formula & space group & method & result \\
\hline
monoclinic K3N6Pa2U & C2/m & DFT-HSE06 & computed smallest direct gap 3.04 eV \\
orthorhombic F2O2Sn3 & Pnma & DFT-HSE06 & computed smallest direct gap 3.39 eV; computed energy gap including spin-orbit interaction 3.20 eV; computed E_g^dir (with SOC) 3.38 eV \\
monoclinic BrIOSr2 & C2/m & DFT-HSE06 & computed smallest direct gap 4.83 eV; computed energy gap including spin-orbit interaction 4.68 eV; computed E_g^dir (with SOC) 4.68 eV \\
Tl3MnPa2S6 & C2/m & r²SCAN+rVV10 & computed smallest direct gap 0.17 eV; computed energy gap including spin-orbit interaction 0.11 eV \\